DFT results

- Fm-3m CaO(100) on Pm-3m Ca3PN(110), fit 2: r2SCAN+rVV10 work per unit area to separate the interface into two free surfaces 0.626 J m-2, shortest interatomic distance across the interface 2.30 angstrom, interface dipole -0.449 eV
- CrB-type NiB(110) grown on hexagonal K3Sb(0001), fit 3: r2SCAN+rVV10 (remark: this method failed a lab check: work of separation) work per unit area to separate the interface into two free surfaces 0.928 J m-2
- hexagonal MoS2(0001) grown on β-NaN3(11-20): r2SCAN+rVV10 work per unit area to separate the interface into two free surfaces 0.223 J m-2, shortest interatomic distance across the interface 3.10 angstrom, interface dipole 0.0460 eV
- rhombohedral CaSnF6(01-12) grown on cuprite Cu2O(111): r2SCAN+rVV10 work per unit area to separate the interface into two free surfaces 0.809 J m-2, shortest interatomic distance across the interface 1.81 angstrom, interface dipole -0.647 eV